Pb₂ZrTiO₆(110) [I4mm] [perovskite (100)] with an AlInP₂(001) [P-4m2] [zincblende (100)] overlayer / r2SCAN+rVV10 / work of separation 1.86 J/m² / shortest distance across 1.83 Å / interface dipole 1.80 eV
RhF₃(10-14) [R-3c] with a SiO₂(100) [I-42d] overlayer / r2SCAN+rVV10 / work of separation 2.08 J/m²
NbPd₃(001) [I4/mmm] with a NbAs(001) [I4₁md] overlayer / r2SCAN+rVV10 (remark: the work of separation and contact potential missed their lab checks) / work of separation 2.93 J/m² / contact potential -0.35 eV
Pbcn W2C(010) on Pm-3m NdCd(111) / r2SCAN+rVV10 / work of separation 3.53 J/m² / shortest distance across 2.52 Å / contact potential 1.84 eV
SiC(110) [F-43m] with a NiS(11-20) [R3m] overlayer / r2SCAN+rVV10 (remark: this method failed a lab check: work of separation) / work of separation 2.02 J/m²
Fm-3m Pb(111) on Pa-3 PdSb2(111) / r2SCAN+rVV10 / work of separation 1.09 J/m² / contact potential -0.82 eV
C2/c Y2MoO6(100) on R-3c LaAlO3(01-12) / r2SCAN+rVV10 / work of separation 1.25 J/m² / interface dipole 1.76 eV
Cu₃NbS₄(110) [P-43m] with an YPt₂(110) [Fd-3m] overlayer / r2SCAN+rVV10 (remark: this method failed a lab check: work of separation) / work of separation 1.52 J/m²
Fm-3m ThN(110) on Pn-3m Cu2O(110) / r2SCAN+rVV10 (remark: this method failed a lab check: work of separation) / work of separation 4.41 J/m²
Na(110) on a rutile-type TiO₂(110) substrate / r2SCAN+rVV10 (remark: this method failed its lab check) / work of separation 1.43 J/m² / work of adhesion (at most twice the metal's surface energy) 0.53 J/m² / contact angle 0 degrees
Pd₂Si(10-10) [P-62m] with a TaC(100) [Fm-3m] overlayer / r2SCAN+rVV10 / work of separation 2.21 J/m² / shortest distance across 1.98 Å / contact potential -1.00 eV
SiC₂N₄(111) [Pn-3m] with a Fe₃C(110) [Pnma] overlayer / r2SCAN+rVV10 (remark: this method failed a lab check: work of separation) / work of separation 0.82 J/m²